Simulation summary

Bi2 Pb2 Po2 S3 [P-3m1], neutral point defect Vac<sub>S</sub> (next to 3 Bi and 3 Pb), 36-atom host supercell | r2SCAN+rVV10 | mean outward shift of the defect site's first shell of neighbours: -0.070 Å | largest shift of a host atom: 0.194 Å
Pd1 Pt3 Te8 [C2/m], neutral point defect Vac<sub>Te</sub> (site 2 of 3), 36-atom host supercell | r²SCAN | mean outward shift of the defect site's first shell of neighbours: 0.093 Å | largest shift of a host atom: 0.156 Å
Cr1 Mg2 S8 Y3 [R-3m], neutral point defect Vac<sub>S</sub> (next to 1 Mg and 3 Y), 28-atom host supercell | r²SCAN | mean outward shift of the defect site's first shell of neighbours: -0.179 Å | largest shift of a host atom: 0.570 Å
S8 Sc6 Zr1 [Fm-3m], neutral point defect Zr<sub>S</sub> (5-fold site), 30-atom host supercell | r²SCAN | mean outward shift of the defect site's first shell of neighbours: 0.060 Å | largest shift of a host atom: 0.067 Å
Ga1 Ru4 Zr3 [P4/mmm], neutral point defect Ga<sub>Zr</sub> (8-fold site), 32-atom host supercell | r²SCAN | mean outward shift of the defect site's first shell of neighbours: -0.011 Å | largest shift of a host atom: 0.104 Å
In2GaPSb2 [I-4m2], neutral Ga vacancy, 30-atom cell | r²SCAN | mean outward shift of the defect site's first shell of neighbours: -0.335 Å | largest shift of a host atom: 0.342 Å
ordered Cd<sub>0.25</sub>Zn<sub>0.75</sub>S<sub>0.75</sub>Se<sub>0.25</sub> [P3m1], neutral point defect Vac<sub>Zn</sub> (site 5 of 6), 48-atom host supercell | r²SCAN | mean outward shift of the defect site's first shell of neighbours: 0.045 Å | largest shift of a host atom: 0.133 Å
Al7 Y3 Zn2 [R-3m], neutral point defect Zn<sub>Al</sub> (6-fold site), 48-atom host supercell | r²SCAN | mean outward shift of the defect site's first shell of neighbours: -0.040 Å | largest shift of a host atom: 0.042 Å
N4 Zn1 Zr8 [P-1], neutral point defect Vac<sub>N</sub>, 26-atom host supercell | r²SCAN | mean outward shift of the defect site's first shell of neighbours: 0.067 Å | largest shift of a host atom: 0.108 Å
Co8 Hf1 Mg3 [P3m1], neutral point defect Hf<sub>Co</sub> (site 4 of 4), 36-atom host supercell | r²SCAN | mean outward shift of the defect site's first shell of neighbours: 0.095 Å | largest shift of a host atom: 0.157 Å
Cu5 Ni1 Pt2 [Pbam], neutral point defect Ni<sub>Cu</sub> (site 3 of 3), 32-atom host supercell | r²SCAN | mean outward shift of the defect site's first shell of neighbours: -0.011 Å | largest shift of a host atom: 0.022 Å
Ni1 Pt1 Ti1 Zn1 [I-4m2], neutral point defect Vac<sub>Zn</sub>, 32-atom host supercell | r²SCAN | mean outward shift of the defect site's first shell of neighbours: -0.045 Å | largest shift of a host atom: 0.133 Å